DFT results

Compound & Symmetry & Case & experiment & Functional & Remark & Result \\
\hline
TlAgSe & P4/nmm, no. 129 & - & - & r2SCAN+rVV10 & - & harmonic mean of the directional hole effective masses 0.557 m₀; C11 53.21 GPa; C12 24.50 GPa; C13 35.33 GPa; C33 43.39 GPa \\
Cs2H2SSe & P-1, no. 2 & at 1.5 GPa & - & DFT (r2SCAN) & - & harmonic mean of the directional hole effective masses 0.867 m₀; median optical transition energy 8.007 eV \\
scheelite LuNbO4 & I41/a, no. 88 & +0.8% biaxial strain parallel to (001) & - & hybrid DFT (HSE06) & doubtful & harmonic mean of the directional hole effective masses 2.066 m₀ \\
Pb3Cd2S5 & I4/mmm, no. 139 & -0.75% biaxial strain parallel to (100) & - & DFT (LDA) & - & harmonic mean of the directional hole effective masses 0.238 m₀ \\
Al3GaSe6 & Cm, no. 8 & (001) in-plane biaxial strain of +3%, no out-of-plane cell relaxation & - & GLLB-SC & - & harmonic mean of the directional hole effective masses 0.675 m₀ \\
C4H16B5NO11 & P1, no. 1 & - & - & PBEsol+D3 & doubtful & harmonic mean of the directional hole effective masses 8.683 m₀ \\
NaSrSbCl6 & P312, no. 149 & - & - & BLYP & doubtful & harmonic mean of the directional hole effective masses 1.440 m₀ \\
Na2CuCl3 & I4/mmm, no. 139 & - & - & DFT (LDA) & - & harmonic mean of the directional hole effective masses 1.337 m₀ \\
Ca6W2N6O & R-3, no. 148 & at 9 GPa & - & r2SCAN+rVV10 & - & harmonic mean of the directional hole effective masses 0.869 m₀; median optical transition energy 5.475 eV \\
BaHfSb2O8 & P-3m1 & - & - & DFT (PBEsol) & doubtful & harmonic mean of the directional hole effective masses 2.673 m₀ \\
C20H10N4O2 & P-1, no. 2 & at 4 GPa & - & r2SCAN+rVV10 & - & harmonic mean of the directional hole effective masses 2.292 m₀ \\
GeCl3F3Si & C2/m, no. 12 & - & - & HSE06+D3 & doubtful & harmonic mean of the directional hole effective masses 2.167 m₀ \\
MgHgBeS3 & P3m1, no. 156 & - & - & DFT (r2SCAN) & - & harmonic mean of the directional hole effective masses 0.621 m₀ \\
Ga2TeSe & P3m1, no. 156 & - & - & MS-B86bl & - & harmonic mean of the directional hole effective masses 0.313 m₀ \\
ZnGaNO & Pca21, no. 29 & ε = +3% along [100], all other strain components zero & - & DFT (r2SCAN) & - & harmonic mean of the directional hole effective masses 0.451 m₀; energy difference ΔE with respect to the unstrained lattice 8.971 meV atom⁻¹; uniaxial stress (tension positive) 8.218 GPa \\
Ba4AgGaO6 & Cmcm & at 20 GPa & - & DFT (PBEsol) & - & harmonic mean of the directional hole effective masses 1.145 m₀ \\
cyclohexaselenium (Se) & - & - & Se (trigonal, P3121): hole mass 1.4 m_e (density-of-states) & r2SCAN+D3(BJ) & doubtful & harmonic mean of the directional hole effective masses 1.750 m₀ \\
Mg2Hg2ZnSe5 & Imm2 & - & - & r2SCAN-L & - & harmonic mean of the directional hole effective masses 0.289 m₀ \\
Ag2SbGaTe4 & Aem2, no. 39 & - & - & DFT (r2SCAN) & - & harmonic mean of the directional hole effective masses 0.465 m₀; energy difference ΔE with respect to the Fmm2 ordered configuration 35.49 meV atom⁻¹ \\
Rb4F3Br & Pmmm, no. 47 & - & - & hybrid DFT (HSE06) & doubtful & harmonic mean of the directional hole effective masses 1.779 m₀ \\
Fe4Sb4Se3S & P1, no. 1 & at 5 GPa & - & DFT (r2SCAN) & doubtful & harmonic mean of the directional hole effective masses 0.924 m₀ \\
AgSbS16F6 & C2/c, no. 15 & - & - & r2SCAN+D3(BJ) & doubtful & harmonic mean of the directional hole effective masses 3.615 m₀ \\
PdSiS & Pca21 & - & - & DFT (PBEsol) & - & harmonic mean of the directional hole effective masses 0.367 m₀ \\
N2O & Pnma, no. 62 & at 8 GPa & - & HSE06+D3 & doubtful & harmonic mean of the directional hole effective masses 2.667 m₀ \\
Rb2TiWN4 & I-4 & - & - & SCAN+rVV10 & - & harmonic mean of the directional hole effective masses 0.692 m₀ \\
MgLu2SiSe6 & R-3, no. 148 & - & - & DFT (PBEsol) & - & harmonic mean of the directional hole effective masses 0.191 m₀ \\
Bi2Te3 & C2, no. 5 & - & Bi2Te3 (R-3m): hole mass 0.21 m_e (300 K) & rev-vdW-DF2 & doubtful: the gap is so narrow that the bands may be inverted & harmonic mean of the directional hole effective masses 0.150 m₀ \\
Sr2STe & P4/nmm, no. 129 & - & - & DFT (r2SCAN) & - & harmonic mean of the directional hole effective masses 0.666 m₀ \\
Mg2SnTe4 & I-42m, no. 121 & - & - & revTPSS & - & harmonic mean of the directional hole effective masses 0.476 m₀ \\
TaNO & C2/m & -0.8% biaxial strain in the (100) plane & - & DFT (PBEsol) & - & harmonic mean of the directional hole effective masses 1.044 m₀; energy difference ΔE with respect to the unstrained lattice 2.011 meV atom⁻¹; average in-plane stress (σ_xx + σ_yy)/2 (tensile > 0) -2.830 GPa \\
K2LiAg3V2O8 & P-4, no. 81 & +2% biaxial strain parallel to (001) & - & DFT (r2SCAN) & - & harmonic mean of the directional hole effective masses 1.604 m₀; energy difference ΔE with respect to the unstrained lattice 2.326 meV atom⁻¹; average in-plane stress (σ_xx + σ_yy)/2 (tensile > 0) 1.451 GPa \\
SnPtS4 & Imma & - & - & DFT (r2SCAN) & - & harmonic mean of the directional hole effective masses 0.685 m₀ \\